Simulation summary

At the PBEsol on rescaled r²SCAN geometries level, decohesion at a (100) layer of sulfur atoms substituting for nitrogen in cubic titanium nitride TiN (Fm-3m, No. 225) (S coverage 2.79 nm⁻², i.e. 1 per 4 surface primitive cells, neutral supercell, 2.12 Å interplanar spacing at the cut, both fracture faces terminated by Ti and N) (remark: not checked against measurements) shows a change in the relaxed work of separation per S atom (its segregation energy from the crystal to the new surface, negative if it embrittles) of -3.42 eV, a relative change in the relaxed work of separation (from the pure crystal's) of -52.0 % and a relaxed work of separation (both faces together) of 1.429 J/m².